Within transition-state theory on r²SCAN+rVV10, a single Cu adatom at an A step (with a square microfacet), with Al in every second site of its edge, of Cu(111) (remark: this method missed its lab check on barriers; the added element's arrangement is assumed) is found to have a rate constant k(25 °C) per path for descent of the step by hopping of 48000 s⁻¹, a rate constant k(100 °C) per path for descent of the step by hopping of 1.7e+06 s⁻¹, a rate constant k(250 °C) per path for descent of the step by hopping of 9.7e+07 s⁻¹ and a rate constant k(400 °C) per path for descent of the step by hopping of 9.1e+08 s⁻¹.